DFT results

Crystal; Space group; Theory; Energy relative to the composition-weighted average of Ga8PAs7 and Al8PAs7 in their Cm forms [meV/atom]
Al2Ga6PAs7; Cm, no. 8; revPBE; 4.404